Simulation summary

Calculations on the (011) surface of MnU2N3 [Immm] (ending in half a plane of Mn over N) with r2SCAN yield an outer atoms move out from slab middle (Mn) of 0.11 Å.
Calculations on the (103) facet of Sr₂Bi [I4/mmm, No. 139] (outermost layer half a plane of Sr, subsurface Sr and Bi) with r²SCAN+rVV10 yield an outer atoms move out from slab middle (Sr) of 0.52 Å.